Calculated properties

| crystal | symmetry | method | remark | volume per atom [Å³/atom] |
|---|---|---|---|---|
| CsKSe | P42/mmc | PBEsol | - | 42.6 |
| Cu-Ag-In compound CuAg3In2 | P2/m | PBEsol | doubtful: it relaxed to a cell whose proportions differ from the given one's by over 8% | 17.4 |